{"formula": "interstitial H atom near the interface of Al₂O₃ with In₀.₅Ga₀.₅As(110)", "case": "0.3 Å into the amorphous Al2O3 from interface 2, the lower (110) face of In0.5Ga0.5As against Al2O3, bonded to 1 As at charge +1, bonded to 1 Al + 1 Ga at charge -1", "xc": "HISS", "remark": "one site in one model; includes a wider rearrangement of the stack; the same calculation in HSE06 missed its lab check", "trap energy ET − EV for the +1/-1 transition, with respect to the In₀.₅Ga₀.₅As valence band [eV]": 0.74}